* Si(100)-(2×1)-H phase with all dimers doubly occupied as H–Si–Si–H, band of the antisymmetric deformation of CH3 bonded to N (mixed with the antisymmetric deformation of CH3 bonded to C; the lower in wavenumber of 2 such; one mode per cell) at the reacting site after the step Si-H* + Hf(NEtMe)4 → Si-NEtMe* + HfH(NEtMe)3, 1.2 nm² cell: DFT (PBEsol) (remark: the product may have lower forms) harmonic frequency 1395 cm-1
* Q³ α-cristobalite SiO$_{2}$(101) surface (4.9 SiOH nm⁻²), band of the O-H stretch of hydrogen-bonded OH bonded to Si (one mode per cell) at the reacting site after the step O-H* + Hf(NEtMe)4 → O-Hf(NEtMe)3* + HNEtMe, 1.6 nm² cell: rev-vdW-DF2 (remark: such values missed their lab check in r2SCAN+rVV10; the product may have lower forms) harmonic frequency 2272 cm-1